Computed values

## gas-phase reaction Ir(Me-amd)(C2H4)2 → Ir(C2H4)2 + Me-amd, Me-amd: N,N'-dimethylacetamidinato
a collision-limit estimate on PBE0-D3(BJ) results
remark: not checked against measurements
common logarithm of an upper bound on the high-pressure-limit rate constant in s⁻¹ at 200 °C: -16.0
common logarithm of an upper bound on the high-pressure-limit rate constant in s⁻¹ at 300 °C: -9.7
common logarithm of an upper bound on the high-pressure-limit rate constant in s⁻¹ at 400 °C: -5.3

## gas-phase reaction Sr(MeCp)2 → Sr(MeCp) + MeCp
a collision-limit estimate on ωB97M(2)//PBE0-D3(BJ) results
remark: not checked against measurements
common logarithm of an upper bound on the high-pressure-limit rate constant in s⁻¹ at 200 °C: -19.7
common logarithm of an upper bound on the high-pressure-limit rate constant in s⁻¹ at 300 °C: -12.8
common logarithm of an upper bound on the high-pressure-limit rate constant in s⁻¹ at 400 °C: -7.9

## gas-phase reaction GaF3(C2H4) → GaF3 + C2H4
a collision-limit estimate on CCSD(T)//PBE0-D3(BJ) results
remark: not checked against measurements
common logarithm of an upper bound on the high-pressure-limit rate constant in s⁻¹ at 200 °C: 9.2
common logarithm of an upper bound on the high-pressure-limit rate constant in s⁻¹ at 300 °C: 10.5
common logarithm of an upper bound on the high-pressure-limit rate constant in s⁻¹ at 400 °C: 11.3

## gas-phase reaction Mo(cod)(CO)4 → Mo(cod)(CO)3 + CO, cod: 1,5-cyclooctadiene
a collision-limit estimate on PBE0-D3(BJ) results
remark: not checked against measurements
common logarithm of an upper bound on the high-pressure-limit rate constant in s⁻¹ at 200 °C: 0.8
common logarithm of an upper bound on the high-pressure-limit rate constant in s⁻¹ at 300 °C: 3.9
common logarithm of an upper bound on the high-pressure-limit rate constant in s⁻¹ at 400 °C: 6.0

## gas-phase reaction Zr(OMe)3(OEt) → Zr(OMe)2(OEt) + OMe
a collision-limit estimate on CCSD(T)//PBE0-D3(BJ) results
remark: not checked against measurements
common logarithm of an upper bound on the high-pressure-limit rate constant in s⁻¹ at 200 °C: -32.4
common logarithm of an upper bound on the high-pressure-limit rate constant in s⁻¹ at 300 °C: -23.2
common logarithm of an upper bound on the high-pressure-limit rate constant in s⁻¹ at 400 °C: -16.7

## gas-phase reaction RhF2 → RhF + F
a collision-limit estimate on PBE0-D3(BJ) results
remark: not checked against measurements; spin-orbit coupling is treated only roughly
common logarithm of an upper bound on the high-pressure-limit rate constant in s⁻¹ at 200 °C: -30.7
common logarithm of an upper bound on the high-pressure-limit rate constant in s⁻¹ at 300 °C: -22.4
common logarithm of an upper bound on the high-pressure-limit rate constant in s⁻¹ at 400 °C: -16.6

## the gas-phase reaction S(OH)2 → S(OH) + OH
a collision-limit estimate on ωB97M(2)//PBE0-D3(BJ) results
remark: not checked against measurements
common logarithm of an upper bound on the high-pressure-limit rate constant in s⁻¹ at 200 °C: -16.3
common logarithm of an upper bound on the high-pressure-limit rate constant in s⁻¹ at 300 °C: -10.3
common logarithm of an upper bound on the high-pressure-limit rate constant in s⁻¹ at 400 °C: -6.1

## gas-phase reaction CH3 → CH2 + H
a collision-limit estimate on PBE0-D3(BJ) results
remark: not checked against measurements
common logarithm of an upper bound on the high-pressure-limit rate constant in s⁻¹ at 200 °C: -33.4
common logarithm of an upper bound on the high-pressure-limit rate constant in s⁻¹ at 300 °C: -24.7
common logarithm of an upper bound on the high-pressure-limit rate constant in s⁻¹ at 400 °C: -18.5

## the gas-phase reaction BaMe2 → BaMe + Me
a collision-limit estimate on ωB97M-V//PBE0-D3(BJ) results
remark: not checked against measurements
common logarithm of an upper bound on the high-pressure-limit rate constant in s⁻¹ at 200 °C: -6.7
common logarithm of an upper bound on the high-pressure-limit rate constant in s⁻¹ at 300 °C: -2.7
common logarithm of an upper bound on the high-pressure-limit rate constant in s⁻¹ at 400 °C: 0.1

## gas-phase reaction HfEt(OMe)3 → HfEt(OMe)2 + OMe
a collision-limit estimate on ωB97M(2)//PBE0-D3(BJ) results
remark: not checked against measurements
common logarithm of an upper bound on the high-pressure-limit rate constant in s⁻¹ at 200 °C: -37.3
common logarithm of an upper bound on the high-pressure-limit rate constant in s⁻¹ at 300 °C: -27.3
common logarithm of an upper bound on the high-pressure-limit rate constant in s⁻¹ at 400 °C: -20.3

## the gas-phase reaction Cr(CO)5(NCMe) → Cr(CO)5 + MeCN, NCMe: acetonitrile
a collision-limit estimate on ωB97M-V//PBE0-D3(BJ) results
remark: not checked against measurements
common logarithm of an upper bound on the high-pressure-limit rate constant in s⁻¹ at 200 °C: 5.4
common logarithm of an upper bound on the high-pressure-limit rate constant in s⁻¹ at 300 °C: 7.7
common logarithm of an upper bound on the high-pressure-limit rate constant in s⁻¹ at 400 °C: 9.3

## gas-phase reaction BCl3(thf) → BCl3 + THF, thf: tetrahydrofuran
a collision-limit estimate on PBE0-D3(BJ) results
remark: not checked against measurements
common logarithm of an upper bound on the high-pressure-limit rate constant in s⁻¹ at 200 °C: 11.2
common logarithm of an upper bound on the high-pressure-limit rate constant in s⁻¹ at 300 °C: 12.4

## gas-phase reaction Zn(vinyl)Cl → ZnCl + vinyl
a collision-limit estimate on ωB97M(2)//PBE0-D3(BJ) results
remark: not checked against measurements
common logarithm of an upper bound on the high-pressure-limit rate constant in s⁻¹ at 200 °C: -20.0
common logarithm of an upper bound on the high-pressure-limit rate constant in s⁻¹ at 300 °C: -13.3
common logarithm of an upper bound on the high-pressure-limit rate constant in s⁻¹ at 400 °C: -8.6

## gas-phase reaction AlBr3 → AlBr2 + Br
a collision-limit estimate on CCSD(T)//PBE0-D3(BJ) results
remark: not checked against measurements
common logarithm of an upper bound on the high-pressure-limit rate constant in s⁻¹ at 200 °C: -27.9
common logarithm of an upper bound on the high-pressure-limit rate constant in s⁻¹ at 300 °C: -20.1
common logarithm of an upper bound on the high-pressure-limit rate constant in s⁻¹ at 400 °C: -14.6

## gas-phase reaction ZnPh2 → ZnPh + Ph
a collision-limit estimate on PBE0-D3(BJ) results
remark: not checked against measurements
common logarithm of an upper bound on the high-pressure-limit rate constant in s⁻¹ at 200 °C: -17.2
common logarithm of an upper bound on the high-pressure-limit rate constant in s⁻¹ at 300 °C: -10.7
common logarithm of an upper bound on the high-pressure-limit rate constant in s⁻¹ at 400 °C: -6.2

## gas-phase reaction Fe(PF3)5 → Fe(PF3)4 + PF3
a collision-limit estimate on ωB97M(2)//PBE0-D3(BJ) results
remark: not checked against measurements; far from the other functionals
common logarithm of an upper bound on the high-pressure-limit rate constant in s⁻¹ at 200 °C: -12.4
common logarithm of an upper bound on the high-pressure-limit rate constant in s⁻¹ at 300 °C: -6.6
common logarithm of an upper bound on the high-pressure-limit rate constant in s⁻¹ at 400 °C: -2.5

## the gas-phase reaction Ag(hfac)(CO) → Ag(hfac) + CO, hfac: hexafluoroacetylacetonato
a collision-limit estimate on r2SCAN-D4//PBE0-D3(BJ) results
remark: not checked against measurements
common logarithm of an upper bound on the high-pressure-limit rate constant in s⁻¹ at 200 °C: 3.2
common logarithm of an upper bound on the high-pressure-limit rate constant in s⁻¹ at 300 °C: 5.7
common logarithm of an upper bound on the high-pressure-limit rate constant in s⁻¹ at 400 °C: 7.4

## gas-phase reaction ReO3(OH) → ReO3 + OH
a collision-limit estimate on ωB97M(2)//PBE0-D3(BJ) results
remark: not checked against measurements
common logarithm of an upper bound on the high-pressure-limit rate constant in s⁻¹ at 200 °C: -31.1
common logarithm of an upper bound on the high-pressure-limit rate constant in s⁻¹ at 300 °C: -22.6
common logarithm of an upper bound on the high-pressure-limit rate constant in s⁻¹ at 400 °C: -16.6

## gas-phase reaction NHBr2 → NHBr + Br
a collision-limit estimate on ωB97M-V//PBE0-D3(BJ) results
remark: not checked against measurements
common logarithm of an upper bound on the high-pressure-limit rate constant in s⁻¹ at 200 °C: -0.6
common logarithm of an upper bound on the high-pressure-limit rate constant in s⁻¹ at 300 °C: 2.3
common logarithm of an upper bound on the high-pressure-limit rate constant in s⁻¹ at 400 °C: 4.4

## the gas-phase reaction LiEt → Li + Et
a collision-limit estimate on CCSD(T)//PBE0-D3(BJ) results
remark: not checked against measurements
common logarithm of an upper bound on the high-pressure-limit rate constant in s⁻¹ at 200 °C: -2.0
common logarithm of an upper bound on the high-pressure-limit rate constant in s⁻¹ at 300 °C: 1.2
common logarithm of an upper bound on the high-pressure-limit rate constant in s⁻¹ at 400 °C: 3.4

## gas-phase reaction Fe(CO)4(SMe2) → Fe(CO)4 + Me2S
a collision-limit estimate on r2SCAN-D4//PBE0-D3(BJ) results
remark: not checked against measurements; a ground state's spin is unsure
common logarithm of an upper bound on the high-pressure-limit rate constant in s⁻¹ at 200 °C: 4.8
common logarithm of an upper bound on the high-pressure-limit rate constant in s⁻¹ at 300 °C: 7.4
common logarithm of an upper bound on the high-pressure-limit rate constant in s⁻¹ at 400 °C: 9.3

## gas-phase reaction La(iBu)3 → La(iBu)2 + iBu
a collision-limit estimate on r2SCAN-D4//PBE0-D3(BJ) results
remark: not checked against measurements
common logarithm of an upper bound on the high-pressure-limit rate constant in s⁻¹ at 200 °C: -7.4
common logarithm of an upper bound on the high-pressure-limit rate constant in s⁻¹ at 300 °C: -2.4
common logarithm of an upper bound on the high-pressure-limit rate constant in s⁻¹ at 400 °C: 1.1

## gas-phase reaction [BH2(SMe)]2 → 2 BH2(SMe)
a collision-limit estimate on ωB97M(2)//PBE0-D3(BJ) results
remark: not checked against measurements
common logarithm of an upper bound on the high-pressure-limit rate constant in s⁻¹ at 200 °C: 10.5
common logarithm of an upper bound on the high-pressure-limit rate constant in s⁻¹ at 300 °C: 12.0
common logarithm of an upper bound on the high-pressure-limit rate constant in s⁻¹ at 400 °C: 13.0

## gas-phase reaction SeCl(NiPr2) → SeCl + NiPr2
a collision-limit estimate on PBE0-D3(BJ) results
remark: not checked against measurements
common logarithm of an upper bound on the high-pressure-limit rate constant in s⁻¹ at 200 °C: -5.7
common logarithm of an upper bound on the high-pressure-limit rate constant in s⁻¹ at 300 °C: -1.4
common logarithm of an upper bound on the high-pressure-limit rate constant in s⁻¹ at 400 °C: 1.6

## gas-phase reaction TaHCl4 → TaHCl3 + Cl
a collision-limit estimate on PBE0-D3(BJ) results
remark: not checked against measurements
common logarithm of an upper bound on the high-pressure-limit rate constant in s⁻¹ at 200 °C: -25.1
common logarithm of an upper bound on the high-pressure-limit rate constant in s⁻¹ at 300 °C: -17.7
common logarithm of an upper bound on the high-pressure-limit rate constant in s⁻¹ at 400 °C: -12.5

## gas-phase reaction Sn(nPr)4 → Sn(nPr)3 + nPr
a collision-limit estimate on CCSD(T)//PBE0-D3(BJ) results
remark: not checked against measurements
common logarithm of an upper bound on the high-pressure-limit rate constant in s⁻¹ at 200 °C: -9.4
common logarithm of an upper bound on the high-pressure-limit rate constant in s⁻¹ at 300 °C: -4.0
common logarithm of an upper bound on the high-pressure-limit rate constant in s⁻¹ at 400 °C: -0.1

## gas-phase reaction FeBr2 → FeBr + Br
a collision-limit estimate on CCSD(T)//PBE0-D3(BJ) results
remark: not checked against measurements; a ground state's spin is unsure; a large T1 diagnostic
common logarithm of an upper bound on the high-pressure-limit rate constant in s⁻¹ at 200 °C: -31.3
common logarithm of an upper bound on the high-pressure-limit rate constant in s⁻¹ at 300 °C: -22.9
common logarithm of an upper bound on the high-pressure-limit rate constant in s⁻¹ at 400 °C: -17.1

## the gas-phase reaction Hf(NMe2)3 → Hf(NMe2)2 + NMe2
a collision-limit estimate on r2SCAN-D4//PBE0-D3(BJ) results
remark: not checked against measurements
common logarithm of an upper bound on the high-pressure-limit rate constant in s⁻¹ at 200 °C: -20.5
common logarithm of an upper bound on the high-pressure-limit rate constant in s⁻¹ at 300 °C: -13.6
common logarithm of an upper bound on the high-pressure-limit rate constant in s⁻¹ at 400 °C: -8.8

## gas-phase reaction Si(OMe)3(StBu) → Si(OMe)3 + StBu
a collision-limit estimate on ωB97M(2)//PBE0-D3(BJ) results
remark: not checked against measurements
common logarithm of an upper bound on the high-pressure-limit rate constant in s⁻¹ at 200 °C: -23.9
common logarithm of an upper bound on the high-pressure-limit rate constant in s⁻¹ at 300 °C: -16.2
common logarithm of an upper bound on the high-pressure-limit rate constant in s⁻¹ at 400 °C: -10.8

## gas-phase reaction Co(C2Me2)(CO)2(NO) → Co(CO)2(NO) + butyne, C2Me2: 2-butyne, butyne: 2-butyne
a collision-limit estimate on ωB97M(2)//PBE0-D3(BJ) results
remark: not checked against measurements; the functionals disagree widely; far from the other functionals
common logarithm of an upper bound on the high-pressure-limit rate constant in s⁻¹ at 200 °C: -1.0
common logarithm of an upper bound on the high-pressure-limit rate constant in s⁻¹ at 300 °C: 2.4
common logarithm of an upper bound on the high-pressure-limit rate constant in s⁻¹ at 400 °C: 4.8

## gas-phase reaction GaH2(SiMe3) → GaH2 + SiMe3
a collision-limit estimate on ωB97M(2)//PBE0-D3(BJ) results
remark: not checked against measurements
common logarithm of an upper bound on the high-pressure-limit rate constant in s⁻¹ at 200 °C: -14.5
common logarithm of an upper bound on the high-pressure-limit rate constant in s⁻¹ at 300 °C: -8.9
common logarithm of an upper bound on the high-pressure-limit rate constant in s⁻¹ at 400 °C: -5.0

## gas-phase reaction TaF → Ta + F
a collision-limit estimate on ωB97M-V//PBE0-D3(BJ) results
remark: not checked against measurements; spin-orbit coupling is treated only roughly
common logarithm of an upper bound on the high-pressure-limit rate constant in s⁻¹ at 200 °C: -45.7
common logarithm of an upper bound on the high-pressure-limit rate constant in s⁻¹ at 300 °C: -35.0
common logarithm of an upper bound on the high-pressure-limit rate constant in s⁻¹ at 400 °C: -27.5